α-cristobalite SiO$_2$(101) slab terminated by 4.9 single Si–OH groups per nm² of surface, etch step (*CH2)SiF(CH3)2 + HF(g) + H2O(g) → *CH3 + H2O(g) + SiF2(CH3)2(g) (HF breaking the last Si-C back bond, with H2O as the proton's relay), 1.63 nm² cell
functional: RPBE//r2SCAN+rVV10
remark: r2SCAN+rVV10 missed its lab check on barriers
activation energy from the adsorbed state: 2.26 eV
transition-state energy relative to the separated reactants: 1.48 eV
backward barrier from the surface-bound products: 3.11 eV